Formula & Case & Functional & Highest harmonic vibrational frequency [cm^-1] \\
\hline
aqueous [MoCl$_4$(H$_2$O)$_2$]⁻ ion & octahedral, quartet & B3LYP-D4/C-PCM with no outer waters & 3798 \\
aqueous [Ga(C2H5O7P2)(OH)(H2O)2]⁻ & trigonal bipyramidal, singlet, ligand bound by 2 phosphoryl O, protonated at alcohol O and phosphoryl O; ligand, in any protonation state: 1-hydroxyethane-1,1-diphosphonate & B3LYP-D4/C-PCM with no outer waters & 3810 \\
aqueous species Cu(C$_6$H$_4$NO$_2$)(H$_2$O)$_4$⁺ & octahedral, doublet, ligand bound by 1 carboxyl O and 1 ring N; ligand, in any protonation state: picolinate & B3LYP-D4/C-PCM with no outer waters & 3844 \\
aqueous [PtCl4]²⁻ & square planar, singlet & B3LYP-D4/C-PCM with no outer waters & 303 \\
[Al(C$_2$H$_3$O$_2$)$_3$(H$_2$O)$_3$](aq) & octahedral, singlet, ligand bound by 3 carboxyl O; ligand, in any protonation state: acetate & B3LYP-D4/C-PCM with no outer waters & 3791 \\
[Ga(HO$_2$)(H$_2$O)$_5$]²⁺ in aqueous solution & octahedral, singlet, ligand bound by 1 O, protonated at O; ligand, in any protonation state: peroxide & B3LYP-D4/C-PCM with no outer waters & 3791 \\
aqueous [CoCl$_2$(OH)(H$_2$O)$_2$]⁻ ion & trigonal bipyramidal, quartet & B3LYP-D4/C-PCM with no outer waters & 3826 \\
[Ge(H$_2$O)$_4$]²⁺ in aqueous solution & distorted seesaw, singlet & B3LYP-D4/C-PCM with no outer waters & 3798 \\
[Co(C$_2$H$_6$O$_7$P$_2$)(H$_2$O)$_4$](aq) & octahedral, quartet, ligand bound by 2 phosphoryl O, protonated at alcohol O and phosphoryl O ×2; ligand, in any protonation state: 1-hydroxyethane-1,1-diphosphonate & B3LYP-D4/C-PCM with no outer waters & 3829 \\
aqueous [Cd(NH2OH)(OH)(H2O)4]⁺ & octahedral, singlet, ligand bound by 1 amine N, protonated at O on N; ligand, in any protonation state: hydroxylamine & B3LYP-D4/C-PCM with no outer waters & 3833 \\
aqueous species Ni(C$_2$H$_4$N$_4$)(OH)(H$_2$O)$_4$⁺ & octahedral, triplet, ligand bound by 1 ring N, protonated at ring N; ligand, in any protonation state: 3-amino-1,2,4-triazole & B3LYP-D4/C-PCM with no outer waters & 3831 \\
aqueous [Ga(C6H5O7)(OH)(H2O)2]⁻ & octahedral, singlet, ligand bound by 1 alcohol O and 2 carboxyl O, protonated at carboxyl O; ligand, in any protonation state: citrate & B3LYP-D4/C-PCM with no outer waters & 3818 \\
aqueous [VF$_4$(H$_2$O)$_2$]⁻ ion & octahedral, triplet & B3LYP-D4/C-PCM with no outer waters & 3831 \\
aqueous [RuF(H2O)5]⁺ & octahedral, singlet & B3LYP-D4/C-PCM with no outer waters & 3809 \\
aqueous species Ni(HO$_2$)(H$_2$O)$_5$⁺ & octahedral, triplet, ligand bound by 1 O, protonated at O; ligand, in any protonation state: peroxide & B3LYP-D4/C-PCM with no outer waters & 3828 \\
aqueous species Mo(OH)$_3$(H$_2$O)$_3$⁺ & distorted octahedral, triplet & B3LYP-D4/C-PCM with no outer waters & 3825 \\
[Ga(C$_6$H$_5$N$_3$)(OH)(H$_2$O)$_4$]²⁺ in aqueous solution & octahedral, singlet, ligand bound by 1 ring N, protonated at ring N; ligand, in any protonation state: benzotriazole & B3LYP-D4/C-PCM with no outer waters & 3814 \\
aqueous [GaF$_3$(OH)(H$_2$O)$_2$]⁻ ion & octahedral, singlet & B3LYP-D4/C-PCM with no outer waters & 3831 \\
[Au(NH$_3$)$_3$(H$_2$O)]³⁺(aq) & square planar, singlet & B3LYP-D4/C-PCM with no outer waters & 3710 \\
aqueous [Co(C4H13N3)(H2O)3]²⁺ & octahedral, quartet, ligand bound by 3 amine N; ligand, in any protonation state: diethylenetriamine & B3LYP-D4/C-PCM with no outer waters & 3835 \\
[Ni(C$_4$H$_2$O$_4$)(H$_2$O)$_5$](aq) & octahedral, triplet, ligand bound by 1 carboxyl O; ligand, in any protonation state: maleate & B3LYP-D4/C-PCM with no outer waters & 3824 \\
aqueous [Cu(CH3O3S)(H2O)5]⁺ & octahedral, doublet, ligand bound by 1 sulfuryl O; ligand, in any protonation state: methanesulfonate & B3LYP-D4/C-PCM with no outer waters & 3840 \\
[Ni(C$_6$H$_5$O$_7$)(OH)(H$_2$O)$_2$]2− in water & octahedral, triplet, ligand bound by 1 alcohol OH and 2 carboxyl O, protonated at coordinated alcohol O; ligand, in any protonation state: citrate & B3LYP-D4/C-PCM with no outer waters & 3829 \\
aqueous species Ru(NH$_3$)$_3$(OH)(H$_2$O)$_2$⁺ & octahedral, singlet & B3LYP-D4/C-PCM with no outer waters & 3828 \\
[Fe(C$_5$H$_7$O$_2$)(H$_2$O)$_4$]²⁺ in aqueous solution & octahedral, sextet, ligand bound by 2 carbonyl O; ligand, in any protonation state: acetylacetonate & B3LYP-D4/C-PCM with no outer waters & 3814 \\
[Sn(NH$_3$)$_2$(H$_2$O)$_2$]²⁺ in aqueous solution & distorted seesaw, singlet & B3LYP-D4/C-PCM with no outer waters & 3814 \\
aqueous [Ni(C4H5NO4)(H2O)3] & octahedral, triplet, ligand bound by 1 amine N and 2 carboxyl O; ligand, in any protonation state: iminodiacetate & B3LYP-D4/C-PCM with no outer waters & 3826 \\
[Al(C$_6$H$_5$O$_7$)(H$_2$O)$_3$](aq) & octahedral, singlet, ligand bound by 1 alcohol O and 2 carboxyl O, protonated at carboxyl O; ligand, in any protonation state: citrate & B3LYP-D4/C-PCM with no outer waters & 3814 \\
aqueous [GaF4(H2O)2]⁻ & octahedral, singlet & B3LYP-D4/C-PCM with no outer waters & 3825 \\
[Ni(C$_6$H$_{15}$NO$_3$)(H$_2$O)$_2$]²⁺ in aqueous solution & octahedral, triplet, ligand bound by 3 alcohol OH and 1 amine N, protonated at coordinated alcohol O ×3; ligand, in any protonation state: triethanolamine & B3LYP-D4/C-PCM with no outer waters & 3829 \\
aqueous [TaF$_4$(OH)$_2$]⁻ ion & octahedral, singlet & B3LYP-D4/C-PCM with no outer waters & 3833 \\
[MoF$_3$(H$_2$O)$_3$](aq) & octahedral, quartet & B3LYP-D4/C-PCM with no outer waters & 3805 \\